Calculated properties

Formula & Symmetry & experimental value & Theory & Incompressibility [GPa] \\
\hline
As1 Eu1 Ru1 & P4/nmm, tetragonal & - & HSE06+D3(BJ) & 84 \\
hcp Co & P63/mmc & bulk modulus = 191.4 GPa (hcp) & PBEsol & 247 \\
CuAuInSn2 & P3m1 & - & PBEsol & 64 \\
Au1 Cu1 Mg3 Y2 & P1, triclinic & - & SevenNet-l3i5 (machine-learned potential) & 45 \\
Cu5 Rh1 & P-3m1, trigonal & - & MACE-MPA-0 (machine-learned potential) & 146 \\
Ni4CoAl5 & P4/mmm & - & SevenNet-0 (machine-learned potential) & 172 \\
Ta1 W2 & Fd-3m, cubic & - & r2SCAN & 272 \\
LuCoAl4 & Cmcm & - & PET-OMat-S (machine-learned potential) & 96 \\